Si dangling bond back-bonded to three Si atoms near the HfO2/Si(001) interface, 0.7 Å into the Si from interface 2, the lower (001) face of Si against HfO2, total charge 0, reaction: Si-F + H2O → Si-OH + HF by HSE06 (remark: one path at one site in one model; an end point may not be fully relaxed; more than one step, with one saddle converged; not checked against measurements) => transition-state energy relative to the isolated neutral passivated site and gas-phase H2O 0.24 eV
reaction Pt(MeCp)(CH3)3(g) + 3/4 HCHO(g) → Pt(s) + cyclo[C(CH2)CHCHCHCH](g) + 3/2 C2H2(g) + 3/4 CO(g) + 17/4 H2(g) by ωB97M-V with measured sublimation enthalpies (remark: this method missed its lab check) => ΔH_rxn(298 K) 3.77 eV
diffusion of the Ti self-interstitial along the Σ5 (310)[001] symmetric tilt grain boundary in rock-salt TiN by RPBE (remark: not checked against measurements) => E_seg relative to the same defect in bulk TiN (negative = bound) -7.31 eV
gaseous Al(EtCp)Me, name: (ethylcyclopentadienyl)(methyl)aluminium by binary-encounter-Bethe (BEB) theory on G0W0 levels//ωB97X-D3(BJ) (remark: not checked against measurements) => electron energy at the ionization cross section maximum 67 eV